Calculated properties

At the HSE06 level, O-site vacancy in 5:1 In:Zn amorphous oxide (cation atomic ratio) (simulation cell of 174 atoms, sample ID 7, Fermi level at the conduction band bottom, energies vs. ½O2) (remark: a learned potential made the glass; not checked against measurements) shows a ΔEf of the most stable configuration among the sites, q = 0 of 2.55 eV.
At the transition-state theory on RPBE-D3(0) on r²SCAN+rVV10 geometries level, one CH4 molecule on free-standing graphene with a ten-atom hole (two fused rings) whose 8 rim atoms each carry one H (remark: not checked against measurements; rough, by a factor of ten or more; no tunnelling) shows a log10(rate/s⁻¹) for single-pore barrier crossing from the gas (p = 1 bar, T = 25 °C) of 3.9 and a log10(rate/s⁻¹) for single-pore barrier crossing from the gas (p = 1 bar, T = 400 °C) of 5.6.
At the r²SCAN ΔSCF on r²SCAN+rVV10 geometries level, an O atom (bonded to 3 Ru of the surface) of the adsorbed product of the step OMe* → O* + CH3* (earlier: OMe is adsorbed alone) on bare (0001)-oriented ruthenium surface (adsorbate coverage of 0.99 per nm²) (remark: not checked against measurements; the product may have lower forms) shows a core-level O 1s binding-energy shift (relative to O bonded to H and C in gaseous MeOH, after adding the adsorbate-free surface's work function) of -3.71 eV, an initial-state part of the O 1s shift (relative to O bonded to H and C in gaseous MeOH, after adding the adsorbate-free surface's work function) of 2.01 eV and a final-state (screening) part of the O 1s shift (relative to O bonded to H and C in gaseous MeOH, after adding the adsorbate-free surface's work function) of -5.72 eV.
According to HISS, Si dangling bond with two Si and one O back bonds near the interface of Si(001) with a HfO2/SiO2 stack (in the silicon layer, 0.5 Å away from interface 4 with SiO2, bottom (001) face) (remark: one site in one model; shallow levels aren't counted) has a stable charge state at the Si VBM of 1 e and a thermodynamically stable charge state for EF at the Si CBM of 0.00 e.
According to TASK, V_O defect in the interface region of a-Al2O3 on a-SiO2 (a-SiO2 side, 3.0 Å from interface 2, site with 2 Si nearest neighbors) (remark: one site in one model; not converged with the cell's size; the same calculation in HSE06 missed its lab check) has a (+2/0) charge transition level above the VBM of amorphous Al2O3 of 1.39 eV.
At the r²SCAN ΔSCF level, an Al dopant on a Zr site in baddeleyite (ZrO2) (charge -1, atom: Zr with 7 O at 2.06 to 2.31 Å, 3.6 Å from the defect) (remark: such values missed their lab check, which had only other elements) shows a Zr 3d core-level shift relative to the perfect crystal of -0.38 eV, a Zr 3d BE shift due to initial-state effects, relative to the perfect lattice of -0.38 eV and a ΔEB(Zr 3d) due to final-state effects (vs. the pristine host) of 0.00 eV.
At the PBEsol level, a (100) superlattice of rutile TiO2 and ZrO2 (2 and 2 cation planes in turn, stress-free, space group Pc, the ideal rutile cell's axes) (remark: the same calculation in PBEsol on the r2SCAN+rVV10 structure missed its lab check) shows an a-axis high-frequency permittivity ε∞ of 5.80, an ε∞ (E ∥ b) of 5.88 and an optical dielectric constant along the c axis of 6.15.
At the harmonic transition-state theory on optB88-vdW//rev-vdW-DF2 level, the reaction AlH2(iPr-amd)* → AlH(iPr-amd)* + H* on Al/Ni-terminated NiAl(110) (iPr-amd: N,N'-diisopropylacetamidinate) (remark: the same calculation in rev-vdW-DF2 missed its lab check on barriers) shows a log10(kf/s⁻¹) at 200 °C of 12.8, a log10(kf/s⁻¹) at 300 °C of 12.9, a log10(kf/s⁻¹) at 400 °C of 13.0, a 300 °C reverse rate constant per site at unit coverages, log10(k/s⁻¹) of 11.7 and a common logarithm of the reaction probability per molecule striking the surface from the gas at 300 °C of 0.0.
At the PBEsol on r²SCAN+rVV10 geometries level, a free-standing α-Ga2O3(01-12) slab (corundum, R-3c) with 8 cation layers (hkl in the 5.0 × 5.0 × 13.4 Å cell setting, 1 H2O/27 Å² adsorbed on each face) (remark: the same calculation in r2SCAN+rVV10 missed its lab check) shows a specific surface energy (mean of both faces, relative to the crystal and free H2O at 0 K) of 0.57 J m⁻² and a ΔE_ads per H2O vs. the bare slab (exothermic if negative) of -1.367 eV.
According to HSE06 on r²SCAN geometries, SiGe (F-43m) at a substitutional B doping level of 7.3×10²⁰ cm⁻³ (Ge-site dopant fraction x = 3.12%) (long-range-ordered alloy, regularly spaced neutral dopants, constrained to the pristine r2SCAN cell, no SO coupling) (remark: not checked against measurements) has an E_VBM − EF (pristine host, rigid bands, equal hole concentration) of 0.291 eV and a N(EF) of the undoped host with rigid bands at the same hole concentration of 4e+21 per eV per cm³.
At the r²SCAN ΔSCF level, an N atom (bonded to 6 Ti at 2.02 to 2.16 Å; 3.4 Å from the defect's centre; 2.1 Å into the electrode from the electrode's outer plane) at interstitial H (3.1 Å into the electrode from the electrode's outer plane) in a stack of TiN(001)/monoclinic HfO2(010)/TiN(001) capacitor (remark: atoms' shifts narrowly missed their lab check; one small model of the interface; the stack has a lower, rebuilt form) shows a N 1s XPS peak position in binding energy (EF = 0, calibrated to one measured peak) of 397.22 eV and a N 1s binding energy shift with respect to the average peak position within the electrode without the defect of 0.18 eV.
At the r2SCAN level, Al at the coincidence interface of Cu(111) with C-terminated 3C-SiC(-1-1-1) (one solute atom per 0.72 nm², matched at 13:9 surface cells, rotated by 13.9°, SiC strained by -1.4% and -1.4%) (remark: not checked against measurements; an idealized interface, with no sites tried inside the SiC) shows a minimum segregation energy over all sites, relative to a substitutional site in bulk Cu (negative if bound) of -0.28 eV.
According to r2SCAN, non-polar orthorhombic (Pbcn) Hf0.5Zr0.5O2 with Te on 6.25% of the cation sites (stress-free, one quasi-random Hf15Zr15Te2O64 cell) (remark: not checked against measurements) has a shortest edge length of the pseudo-cubic unit cell of 4.977 Å, a middle pseudocubic lattice parameter of 5.242 Å and a longest pseudocubic axis of 5.727 Å.
According to one-shot HSE06 on r²SCAN+rVV10 orbitals and geometries, an unsupported 4-cation-layer (001) slab cleaved from ferroelectric o-Hf0.5Zr0.5O2 (Pca21) (polar axis along c, alternating Hf and Zr planes, 1 OH⁻ adsorbed on the positive surface and 1 H⁺ on the negative surface per 26 Å² cell) (remark: not checked against measurements; sensitive to the arrangement of H; the k-mesh can miss a band edge) has an electron affinity of the P+ face measured from the bulk EC of 1.88 eV and an electron affinity of the P− face measured from the bulk EC of 1.82 eV.
At the r²SCAN+rVV10 level, polar orthorhombic (Pca2_1) Hf0.5Zr0.5O2, La on 6.25% of cation sites, Ge on 3.12% of cation sites, compensating O vacancies on 1.56% of O sites (fully relaxed, one Zr15Hf14La2GeO63 special quasirandom structure (SQS), single-domain, x_1 along the long axis and x_3 along P, with P referenced to fluorite) shows an e33^clamped-ion of 0.56 C/m², an internal-strain part of the piezoelectric stress constant e33 of -1.80 C/m² and a clamped-ion elastic stiffness constant c33 of 424 GPa.
At the LAK with a full core hole on r²SCAN geometries level, an O atom (neighbours Ga at 1.88 Å (which has 4 O), Ga at 1.91 Å (4 O), Ga at 1.96 Å (5 O)) in amorphous In-Ga-Zn oxide (In:Ga:Zn = 1:3:2) (defect-free, quenched sample 4, 1 eV broadening, energy scale calibrated to ZnO's measured peak) (remark: not checked against measurements; a learned potential made the glass) shows an O K-edge σ_abs at peak 1 of 3 of 0.91 Mb, an oxygen K-edge photoabsorption cross section at peak 2 of 3 of 1.10 Mb and an absolute height of the 3rd of 3 oxygen K-edge absorption peaks of 0.36 Mb.
According to ωB97M-V//ωB97X-D3(BJ), the gas-phase dissociation Mg(NH2)(NEt2)⁻ → Mg(NEt2) + NH2⁻ (remark: not checked against measurements) has a ΔE of dissociation at 0 K of 3.09 eV.
At the HSE06 ΔSCF on r²SCAN+rVV10 geometries level, an F atom (bonded to Hf of the surface; F-surface Hf 1.96 Å) of reacted NF3 (split into NO (with O from the slab, with no bond to the surface) and 3 × F (on Hf)) on bare m-HfO2(-111) surface (adsorbate coverage of 0.76 per nm²) (remark: not checked against measurements; other products may be lower) shows a F 1s binding energy shift relative to F bonded to N in gas-phase NF3 of -5.67 eV.
At the rev-vdW-DF2 on r²SCAN+rVV10 geometries level, one HCl molecule in hydrogenated amorphous silicon carbonitride (SiCN:H) with 39% H (modelled as Si36N22C28H54) (at one cell's bottleneck, in a ring of 9 Si, 6 C and 3 N atoms, centred 2.03 Å from the nearest atom of the undisturbed glass, closest contact H to C 1.95 Å) (remark: not checked against measurements; the glass is a bond-switching model; for the intact gas, which may also react with the glass; the top is approximate, as no saddle converged) shows a permeation barrier (highest point on the lowest-barrier path through the glass, relative to the free gas) of 0.63 eV and a percolation barrier for diffusion through the glass, measured from the deepest site of 0.99 eV.
At the harmonic transition-state theory on r²SCAN+rVV10//rev-vdW-DF2 level, C2H4* -> CH2CH* + H* on γ-TiAl(110) with Al termination (remark: the same calculation in rev-vdW-DF2 missed its lab check on barriers; the slab's lower magnetic state isn't used) shows a log10(kf/s⁻¹) at 200 °C of 10.1, a log10(kf/s⁻¹) at 300 °C of 10.6, a log10(kf/s⁻¹) at 400 °C of 11.0, a 300 °C reverse rate constant per site at unit coverages, log10(k/s⁻¹) of 3.3 and a common logarithm of the reaction probability per molecule striking the surface from the gas at 300 °C of -2.8.
According to r2SCAN, a Ga atom (neighbours O at 1.78, 1.85 and 1.85 Å; nearest metal In at 3.01 Å; 1.67 Å from the defect) at an O vacancy (charge +1; the missing O was bonded to 1 In, 1 Ga and 1 Zn; nearest metals Ga at 1.7 Å, In at 2.0 Å, Zn at 2.5 Å, Ga at 3.2 Å and Ga at 3.5 Å) in In-Ga-Zn oxide (amorphous, 1:4:1 metal atomic ratio) (remark: a learned potential made the glass; this form is never the stable one in HSE06) has a s-like net spin within the atom's PAW radius of 0.040 electrons, an atomic p spin population (PAW sphere) of 0.069 electrons and an on-site d spin population (PAW sphere) of 0.017 electrons.
At the rev-vdW-DF2 level, the band of the O-H stretch of OH bonded to Si (3 modes per cell) at the reacting site before the step O-H* + SiPh(OMe)3 → O-SiPh(OMe)2* + MeOH on (101) surface of α-cristobalite SiO2 with 4.9 Q³ silanols/nm² (slab model with a cell area of 1.6 nm²) (remark: not checked against measurements) shows an infrared intensity I⊥ (per cell, field perpendicular to the surface plane) of 8.2 km/mol.
At the HSE06 level, an O vacancy with added N near the interface of orthorhombic Hf0.5Zr0.5O2(100) on amorphous SiO2 (0.3 Å from interface 1, on the orthorhombic Hf0.5Zr0.5O2 side) (remark: one site in one model; a metastable level; includes a wider rearrangement of the stack; this method missed its lab check) shows an Et − EV (+3/+2, o-Hf0.5Zr0.5O2) of 2.26 eV, an Et − EV (+2/+1, o-Hf0.5Zr0.5O2) of 2.10 eV and an Et − EV (+1/0, o-Hf0.5Zr0.5O2) of 2.22 eV.
According to scalar-relativistic r²SCAN, an isolated system of one neutral gallium atom and one neutral lead atom (lowest-energy state found, zero impact parameter, as a function of c.m. collision energy) (remark: not checked against measurements) has a minimum internuclear distance at a collision energy of 300 eV of 0.928 Å, a minimum internuclear distance at a collision energy of 1000 eV of 0.685 Å and a minimum internuclear distance at a collision energy of 3000 eV of 0.504 Å.
According to transition-state theory on ωB97M-V//r²SCAN+rVV10, the reaction Si-H* + Hacac → Si-acac* + H2 (Hacac = acetylacetone (enol)) on Si(100)-(2×1):H with one H per dimer atom (1.18 nm² supercell, gas pressure 10 Pa) (remark: r2SCAN+rVV10 missed its lab check on sticking probabilities; a higher saddle may lie on the way) has a log10(r_net / s⁻¹) per site at 150 °C, competing reactions neglected of -13.0, a log10(r_net / s⁻¹) per site at 250 °C, competing reactions neglected of -10.6, a log10(r_net / s⁻¹) per site at 350 °C, competing reactions neglected of -9.0 and a log10(r_net / s⁻¹) per site at 450 °C, competing reactions neglected of -7.8.
According to rev-vdW-DF2//r²SCAN+rVV10, the reaction O-[C4H11Si]* + MoCl5 → O-MoCl4* + [C4H11Si]Cl at a full inhibitor layer of butylsilane (bound by SiH3(nBu) + H* → SiC4H11* + H2; 2.7 per nm²) on amorphous Al2O3 with 7.2 OH per nm² (1.11 nm² cell) (remark: not checked against measurements; one patch of a glass that a learned potential made; the separated products may be too high; the slab has a lower form) has an energy of the separated products relative to the separated reactants of -0.31 eV.
According to PBEsol, Mo2CoB2 (No. 71) (remark: not checked against measurements) has a combined area of the spin-up and spin-down Fermi surfaces of 28.9 Å⁻², an average carrier speed at the Fermi level of 3.77 ×10⁵ m/s and a Fermi-level DOS per atom of 0.532 states/(eV atom).
At the r²SCAN+rVV10 level, a C atom (bonded to H, 2 C and Ru, and to Mo of the surface; C-C 1.42 to 1.51 Å, C-Ru 2.23 Å, C-surface Mo 2.19 Å) of intact adsorbed (benzene)(1,3-cyclohexadiene)ruthenium on bare (110)-oriented molybdenum surface (adsorbate coverage of 0.89 per nm²) (remark: partly dissociated, with a bond stretched by over 18%) shows a bond length d(C-H) of 1.16 Å and a height z (z = 0 at the top heavy atom of the adsorbate-free surface) of 2.3 Å.
According to harmonic transition-state theory on RPBE//rev-vdW-DF2, the surface reaction Al(CH3CH(CH2)CH3)3Cl(ads) + TaCl4(ads) → Al(CH3CH(CH2)CH3)2Cl(ads) + Ta(CH3CH(CH2)CH3)Cl4(ads) on Al3Ta(110) with Al termination (remark: the program warned about an electronic state; the surface itself rearranges) has a 200 °C forward rate constant per site at unit coverages, log10(k/s⁻¹) of -11.5, a 300 °C forward rate constant per site at unit coverages, log10(k/s⁻¹) of -7.5 and a 400 °C forward rate constant per site at unit coverages, log10(k/s⁻¹) of -4.6.
At the HSE06 on r²SCAN geometries level, an O atom (bonded to 4 Zn; 3.44 Å from the defect) at interstitial H (charge -1; as H on metal; nearest metals Zn at 1.6 Å, Zn at 1.7 Å, Zn at 2.2 Å, Zn at 2.8 Å and Zn at 3.2 Å) in amorphous Ga-Zn-O with Ga:Zn = 1:5 (remark: such values missed their lab check; a learned potential made the glass; usually not the lowest form at this charge; includes a lasting rearrangement of the glass) shows a ¹⁷O NMR quadrupolar coupling parameter C_Q of 1.87 MHz.
According to RPBE//r²SCAN+rVV10, the reaction OH* + aniline → NHPh* + H2O (surface group's replacement) on hydroxylated (111) surface of bixbyite-type Y2O3, bearing 3.1 bridging OH groups per square nanometre (1.94 nm² simulation cell) (remark: not checked against measurements) has an adsorption energy before reaction, E(adsorbed) − E(separated) of 0.04 eV and an energy of reaction from isolated reactants to isolated products, at the best site identified of 1.21 eV.
At the r²SCAN+rVV10 on rev-vdW-DF2 geometries level, an ordered monolayer of the sulfonic acid C8H18O3S (R-SO3H → RSO3* + ½ H2, R = octyl) on bare (0001)-oriented cobalt surface (3.17 × 10¹⁴ molecules/cm², 1 per cell) (remark: not checked against measurements) shows a monolayer formation energy per molecule from the uncoated substrate and the vapor (negative values favorable) of -1.92 eV and a substrate workfunction (WF) before SAM deposition of 5.14 eV.